DFT results

crystal	symmetry	functional	result
ScRuPtZn	Pmmm	DFT-r2SCAN	number of electrons in occupied 3d states per Sc atom 1.9; centroid of the occupied Sc 3d PDOS (EF = 0) -2.67 eV; number of electrons in occupied 4d states per Ru atom 7.7; centroid of the occupied Ru 4d PDOS (EF = 0) -1.68 eV; number of electrons in occupied 5d states per Pt atom 9.1; centroid of the occupied Pt 5d PDOS (EF = 0) -3.50 eV
Y4Co2In5	P2/m	DFT-r2SCAN	number of electrons in occupied 5p states per In atom 2.2; centroid of the occupied In 5p PDOS (EF = 0) -2.31 eV
La3Ir2Zn9	Immm	DFT-r2SCAN	number of electrons in occupied 3d states per Zn atom 9.9; centroid of the occupied Zn 3d PDOS (EF = 0) -7.36 eV
C14H12ClCoN11	P21	r2SCAN+rVV10	number of electrons in occupied 3d states per Co atom 7.2; centre of gravity of the occupied Co 3d states with respect to the top of the valence band -1.81 eV; number of electrons in occupied 2p states per C atom 2.5; centre of gravity of the occupied C 2p states with respect to the top of the valence band -5.97 eV; number of electrons in occupied 2p states per N atom 3.6; centre of gravity of the occupied N 2p states with respect to the top of the valence band -5.57 eV